| Compound | System | Functional | Remark | C 1s core-level binding energy (CLBE, from the surface's pre-adsorption vacuum level, aligned to one measured peak) [eV] |
|---|---|---|---|---|
| clean β-Si₃N₄(101̄0) surface | C atom (in a molecule with no bond to the surface; bonded to 3 H and Ga; C-Ga 1.88 Å) of intact adsorbed GaMe3, at a coverage of 0.76/nm² | r²SCAN ΔSCF on r²SCAN+rVV10 geometries | its lab check passed, but had no case like this; partly dissociated, with a bond stretched by over 18%; at best metastable, as a reacted form is lower; less sure, as electrons probably drifted into a level that the hole pulls down | 290.42 |
| clean monoclinic HfO₂(1̄11) slab | C atom (in C2H5; bonded to 2 H and C, and to Hf of the surface) of the adsorbed product of the step GaEt3 → GaEt2* + Et*, at a coverage of 0.76/nm² | r²SCAN ΔSCF on r²SCAN+rVV10 geometries | its lab check passed, but had no case like this; the product may have lower forms | 287.51 |